Calculated properties

HSEsol run on YPdAu₄ intermetallic (space group R3m, no. 160), Li_Au defect (6-fold site), 1 out of 16 finished: density of states within about 0.4 eV of the Fermi energy = 0.339 states/eV per atom
GAM run on Nb₂SSe₃ (space group P-6m2, no. 187), Sb_Nb defect (site 1 of 3), 1 out of 12 (remark: doubtful: it includes the strain energy of another functional's geometry) finished: substitution energy E_sub = 3.08 eV
PBEsol run on Mg₂GeO₄ (space group Fd-3m, no. 227), Au_Ge defect, 1 out of 8 finished: total spin moment ms of the cell = 3 μ_B, largest atomic spin magnetic moment = 0.937 μ_B
LDA run on RuIr3 (space group C2/m), Au substituting for Ir (site 3 of 3), 1 in 24 (remark: doubtful: it includes the strain energy of another functional's geometry) finished: substitution energy E_sub = 1.28 eV
r2SCAN run on Ca₂Zn₃ intermetallic (space group P4/mbm, no. 127), (100) face, d_slab = 14.1 Å finished: specific surface energy = 0.65 J/m²
WC run on Mg₃HgTe₂Se₂ (space group Cmm2, no. 35) finished: electron effective mass = 0.13 m₀
r2SCAN run on HfPtAl intermetallic (space group P-62m, no. 189) finished: volumetric mass density = 12.79 g/cm^3
PBEsol run on zirconium rhenium sulfide ZrReS₄, Bi_Re defect in a sheet, 1 out of 6 finished: density of states within about 0.4 eV of the Fermi energy = 0.347 states/eV per atom
SevenNet-0 (machine-learned potential) run on indium gallium aluminum arsenide In₃GaAl₂As₆ (space group Cm, no. 8), neutral V_Al defect (site 1 of 2), 36-atom simulation cell, with respect to the elemental phases finished: defect formation enthalpy ΔHf = 2.36 eV
GW (G0W0@r2SCAN) run on aluminum sulfide Al₂S₃ (space group C2/m, no. 12) finished: theoretical minimum vertical band gap = 3.078 eV [observed: Al2S3 (α, P61): band gap = 4.1 eV (300 K)]
WC run on YNiCu intermetallic (space group Pmma, no. 51), (110) face, d_slab = 9.4 Å (remark: doubtful) finished: density of states within about 0.2 eV of the Fermi energy = 0.624 states/eV per atom
PBEsol run on NbPdSi (space group Pnma) finished: density of states within about 0.4 eV of the Fermi energy = 0.571 states/eV per atom
r2SCAN+rVV10 run on sodium lithium chromium oxide NaLi₂CrO₄ (space group I-42m, no. 121), Ca_Na defect, 1 out of 4 finished: theoretical largest eigenvalue gap in the neighborhood of the Fermi level = 2.160 eV, theoretical HOMO-LUMO gap = 0.000 eV
PBEsol+DMFT run on zirconium iron antimonide Zr₅FeSb₃ (space group P6₃/mcm, no. 193), Bi_Sb defect, 1 out of 12 finished: maximum short-time (τ = 0) d-shell moment = 1.977 μ_B
r2SCAN run on Tl₅Br₄I (space group C2/m, no. 12) finished: theoretical electronic band gap = 2.49 eV
HISS run on CrAu₈Ag₂ intermetallic (space group P-1, no. 2), (010) face, d_slab = 9.8 Å (remark: not the ground state) finished: net spin moment = 0.44 μ_B/atom